Compound, System, Method, Remark, a-axis soft-mode frequency [1/cm], b-axis soft-mode frequency [1/cm], Soft-mode frequency (E ∥ c) [1/cm], Soft-mode share of the a-axis lattice permittivity, Δε_soft/ε_ion along b, Fractional soft-mode contribution to ε_ion along c
anatase TiO2 with 1 Ga for Ti and 1 P for Ti in 8 formula units, "lowest arrangement found, stress-free, space group P1, the ideal anatase cell's axes a ≤ b", DFT (LDA), the same calculation in r2SCAN+rVV10 missed its lab check, 288, 145, 98, 0.15, 0.12, 0.13